DFT results

We ran MACE-MPA-0 (machine-learned potential) on AgNa2AsS4 [Pmn21] (remark: without LO-TO splitting) and found that its highest zone-center phonon frequency is 367 cm-1.
We ran PET-OMat-S (machine-learned potential) on Mn₃Co [I4/mmm, tetragonal] (remark: without LO-TO splitting) and found that its highest zone-center phonon frequency is 260 cm-1.
We ran PET-OMat-S (machine-learned potential) on V₂PdAg [P4/mmm, tetragonal] (remark: without LO-TO splitting) and found that its highest zone-center phonon frequency is 228 cm-1.
We ran DFT-PBEsol on Pb3Zn3Se5Te [P3m1] (remark: without LO-TO splitting) and found that its highest zone-center phonon frequency is 208 cm-1.
We ran SevenNet-0 (machine-learned potential) on Ir₅NiCu₄ [P3m1, trigonal] (remark: without LO-TO splitting) and found that its highest zone-center phonon frequency is 256 cm-1.
We ran DFT-PBEsol on Na₂GeN₂ [C2/m, monoclinic] (remark: without LO-TO splitting) and found that its highest zone-center phonon frequency is 949 cm-1.
When MgMn2O8 [P-3m1] is calculated with PET-OMat-S+D3(BJ) (machine-learned potential) (remark: without LO-TO splitting), the highest zone-center phonon frequency is 1013 cm-1.
When C₆H₆IP [P2₁/m, monoclinic] is calculated with rVV10 (remark: without LO-TO splitting), the highest zone-center phonon frequency is 3078 cm-1.
When PbMgSeTe [Pmn2₁, orthorhombic] is calculated with PET-OMat-S (machine-learned potential) (remark: without LO-TO splitting), the highest zone-center phonon frequency is 276 cm-1.
When MgZnPbVO₆ [R3, rhombohedral] is calculated with PET-OMat-S (machine-learned potential) (remark: without LO-TO splitting), the highest zone-center phonon frequency is 709 cm-1.
We ran DFT-r2SCAN on IrCo₅Al₆ [Cmmm, orthorhombic] (remark: without LO-TO splitting) and found that its highest zone-center phonon frequency is 441 cm-1.
We ran PET-MAD-S 1.6+D3(BJ) (machine-learned potential) on ordered K₀.₄Na₀.₆Br [C2/m, monoclinic] (remark: without LO-TO splitting) and found that its highest zone-center phonon frequency is 209 cm-1.
When B2 HfRu [Pm3̄m, cubic] (uniaxial ε_[111] = +3%, ε_⊥ = 0) is calculated with PET-MAD-S 1.6 (machine-learned potential) (remark: without LO-TO splitting), the highest zone-center phonon frequency is 149 cm-1.
We ran PET-OMat-S (machine-learned potential) on NiAgSn₂ [P2₁/m, monoclinic] (remark: doubtful: it relaxed to a cell whose proportions differ from the given one's by over 8%; without LO-TO splitting) and found that its highest zone-center phonon frequency is 192 cm-1.
When HgBi₂O₄ [C2/m, monoclinic] is calculated with DFT-PBEsol (remark: without LO-TO splitting), the highest zone-center phonon frequency is 594 cm-1.
When Nb₂Co₂Al [Immm, orthorhombic] is calculated with DFT-HSE06 (remark: without LO-TO splitting), the highest zone-center phonon frequency is 418 cm-1.